First-principles data

Calculations on MgPd4Ag4 in I4/mmm (+1.5% biaxial strain in the (110) plane) with r²SCAN yield a cell parameter a of 8.381 Å, a lattice parameter c of 4.152 Å, a mass density of 10.04 g/cm3, a nearest-neighbor distance averaged over all atoms of 2.785 Å, a minimum distance from Ag to its nearest neighbors of 2.784 Å and a longest Ag bond length in the first coordination shell of 2.901 Å.